| formula | space group | system | theory | remark | result |
|---|---|---|---|---|---|
| ZnO | - | Pd_{Zn}, q = +1, S = 3/2, without phonon–carrier scattering, orientational average | HSE06 (partly with r2SCAN force constants) + T-matrix and Boltzmann transport | the same calculation in r2SCAN missed its lab check on dopants that give free carriers; the defect's scattering is probably a little low; leaves out scattering by the defect's spin or reorientation | κ_lat(300 K) at a defect concentration of 1×10¹⁷ cm⁻³ 54.1 W/(m K); phononic thermal conductivity at room temperature with 1 × 10¹⁸ defects per cubic centimeter 53.8 W/(m K); lattice thermal conductivity at room temperature for a defect concentration of 1 × 10¹⁹ cm⁻³ 51.3 W/(m K); kph (300 K, defect conc. 1e20 cm⁻³) 39.4 W/(m K); κL at room temperature with 1 × 10²¹ defects/cm³ 19.6 W/(m K) |
| the reaction CH2CNCCH* → CHCN* + CH2C* on Co/Si-terminated CoSi2(110) | - | - | harmonic transition-state theory on optB88-vdW//rev-vdW-DF2 | the same calculation in rev-vdW-DF2 missed its lab check on barriers; the barrier may be far too high, as the path may not begin at the reactant's lowest pose | log10 of the rate constant of the forward reaction in s⁻¹ at 200 °C -1.2; log10 of the rate constant of the forward reaction in s⁻¹ at 300 °C 1.5; log10 of the rate constant of the forward reaction in s⁻¹ at 400 °C 3.4; log10(k_rev/s⁻¹) at 300 °C, per site at unit coverages 1.6; log10 of the fraction of gas-phase collisions with the surface that lead to reaction at 300 °C 0.0 |
| alpha-quartz SiO2 | - | (Ge_{Si}–N_{O}) defect complex, ground-state configuration in each charge state | DFT-HSE06 | the supercell may bias an open shell's anisotropy; not checked against measurements | hydrostatic strain-induced shift in formation energy for charge state q = 0 at ΔV/V = -1.5% 14 meV; hydrostatic strain-induced shift in formation energy for charge state q = 0 at ΔV/V = +1.5% -11 meV; ΔE_form (-2% biaxial strain, (001) plane, q = 0) 39 meV; ΔE_form (+2% biaxial strain, (001) plane, q = 0) -27 meV; E_form(ε = -1%) − E_form(ε = 0), uniaxial σ ∥ [100], q = 0, lowest-energy orientation 2 meV; E_form(ε = +1%) − E_form(ε = 0), uniaxial σ ∥ [100], q = 0, lowest-energy orientation -18 meV |
| amorphous InGaZnO_x (In/Ga/Zn molar ratio 1/3/6) | - | 13 O atoms (those within 4 Å of the defect) at an O vacancy holding one H (charge +1; as H on metal; the missing O was bonded to 4 Zn; nearest metals Zn at 2.0 Å, Zn at 2.0 Å, Zn at 2.9 Å, Zn at 2.9 Å and Zn at 3.3 Å) | DFT-r2SCAN | not checked against measurements; a learned potential made the glass; without the cell's charged background, about 0.2 eV higher per unit of positive charge | initial-state ⟨EB(defect) − EB(no defect)⟩ for the O 1s level of the same atoms 0.07 eV |
| initially unpassivated palladium (111) surface with fluorine adsorbed to an areal density of 3.8 atoms/nm² | - | reaction HF(g) → F(surface) + 1/2 H2(g), surface unit cell of 0.79 nm² | r2SCAN+rVV10 | this method missed its lab check; its electronic state is in doubt; r2SCAN+rVV10's magnetism here may be an artefact | mean energy of reaction for building up this coverage from zero 0.29 eV |
| one adsorbed iron atom at a step with a triangular microfacet (B type) on the (0001) surface of hafnium | - | - | r2SCAN+rVV10 | this method missed its lab check on barriers; the adatom is metastable, as it's lower once it enters or rearranges the surface; the program warned about an electronic state; functionals disagree on its spin; the slab's magnetism may be an artefact | push-out barrier for step descent, from the upper edge 0.349 eV; excess energy of the exchange-descent transition state over the terrace-diffusion transition state 0.304 eV |
| bare W(110) surface | - | ordered monolayer of the thiol C11H25NS (R-SH → RS* + ½ H2, R = 11-aminoundecyl) | r2SCAN+rVV10 on rev-vdW-DF2 geometries | this kind of calculation missed its lab check | most favourable monolayer density in terms of energy per molecule (of 3.54, 4.04 and 4.72) 4.04 molecules/nm² |
| aqueous-phase reaction in which the HO2⁻ anion oxidizes the Si-H bond of a Si(SiH3)F2-H cluster used to model silicon | - | multistep oxidation in 1 M etchant with 3 extra explicit solvent waters | DLPNO-CCSD(T)/CBS//B3LYP-D4 plus ωB97M-V/SMD solvation | this method missed its lab check; the change with temperature is unreliable | log10 of the reaction rate per bond in 1/s from the Eyring equation at 80 °C with 1 M etchant 3.9 |
| a-Ga-Zn-O (cation ratio Ga:Zn = 1:2) | - | O atom (neighbours Zn at 1.93 Å (which has 4 O), Zn at 1.98 Å (4 O), Zn at 2.00 Å (4 O), Zn at 2.02 Å (4 O); 3.18 Å from the defect) at an O vacancy (charge +1; the missing O was bonded to 1 Ga and 2 Zn; nearest metals Ga at 1.6 Å, Zn at 1.9 Å, Zn at 2.1 Å, Ga at 2.9 Å and Zn at 3.4 Å) | DFT-r2SCAN | a learned potential made the glass; this form is never the stable one in HSE06 | s-channel spin population in the atom's projector augmented-wave sphere 0.003 electrons; np↑ − np↓ within the atomic PAW sphere 0.046 electrons |
| Ge:V (Fd-3m, [V] = 3.4×10²⁰ cm⁻³, 0.781% of Ge sites) | - | non-SOC calculation, ordered array of neutral impurities, host at its undoped r2SCAN lattice constants, conduction band edge defined at L | TASK on r2SCAN geometries | not checked against measurements | Fermi velocity relative to that of the undoped band, corrected for supercell zone folding 0.86; spectral weight of the band crossing EF after unfolding 89 %; V-projected weight of the band at EF 5.9 %; projection of the pristine host band onto the atom the dopant replaces, at the Fermi surface 0.8 % |
| C | Fd-3m | B on C's site next to Ge on C's site, charge 0, spin 1/2, about C3v symmetry, nucleus: C with 1 B at 1.54 Å and 3 C at 1.54 Å, 1.54 Å from the atom with the most spin, mean of 3 alike | DFT-HSE06 | - | A(¹³C) principal value (smallest in magnitude) -4.02 MHz; principal ¹³C hyperfine coupling constant of intermediate magnitude -4.98 MHz; largest-magnitude principal value of the ¹³C hyperfine tensor 10.7 MHz; core spin-polarisation contribution to the ¹³C Fermi contact term -4.29 MHz |
| amorphous InGaZnO4 slab bearing 6.9 OH per square nanometer of surface | - | band of the scissor of CH2 bonded to C and Zn (one mode per cell) at the reacting site after the step O-H* + ZnEt2 → O-ZnEt* + C2H6, 1.2 nm² supercell | rev-vdW-DF2 | such values missed their lab check in r2SCAN+rVV10; one small patch, and a learned potential made the glass; the product may have lower forms | harmonic frequency 1404 cm-1 |
| Si52N56H16 supercell representing Si-rich amorphous SiN:H with 13 at% H | - | reaction Si-H + HCl → Si-Cl + H2 of one molecule with one Si-H bond, at one 1.5 Å bond picked for a low transition state and for a low product, with the attacked Si bonded to 1 H, 2 N and 1 Si, and the leaving H to 1 Si, with the molecule beside it, before it reacts | r2SCAN+rVV10 | the glass is a bond-switching model | q_Bader(attacked Si) 2.09 e; leaving H Bader charge -0.63 e; Bader charge of the molecule-derived Cl -0.43 e; Bader effective charge of the H atom that undergoes transfer 0.35 e |
| rock salt AlN with Y on 16.7% of the cation sites | - | stress-free, one quasi-random Al40Y8N48 cell | HSE06 on r2SCAN+rVV10 geometries | not checked against measurements | ΔEv relative to wurtzite (anion alignment) 1.04 eV; shift of the conduction band minimum from its wurtzite-phase value, referenced to the anions -0.21 eV |
| NO adsorbed on Ir(111) precovered with 1.9 hfac per nm² | - | 1.61 nm² cell, hfac: hexafluoroacetylacetonate | rev-vdW-DF2 | this method missed its lab check on clean surfaces | E_ads (negative if bound) -2.11 eV |
| m-HfO2(001)/a-SiO2 heterostructure | - | interstitial H (charge +1; 0.2 Å into the monoclinic HfO2 from the interface; nearest its centre are H at 0.0 Å, O at 1.0 Å and O at 1.9 Å) in a stack | PBEsol on HSE06 geometries | atoms' shifts narrowly missed their lab check; one small model of the interface | defect-induced initial-state Hf 4f core-level shift for one atom 2.9 Å from the defect center 0.33 eV; mean initial-state O 1s core-electron binding energy shift (ΔCEBE) induced by the defect on 2 atoms lying 3.0 Å from its centre 0.27 eV; defect-induced initial-state O 1s core-level shift for one atom 3.1 Å from the defect center 0.33 eV; defect-induced initial-state Hf 4f core-level shift for one atom 3.2 Å from the defect center 0.37 eV; defect-induced initial-state O 1s core-level shift for one atom 3.2 Å from the defect center 0.25 eV; defect-induced initial-state Si 2p core-level shift for one atom 3.4 Å from the defect center 0.28 eV |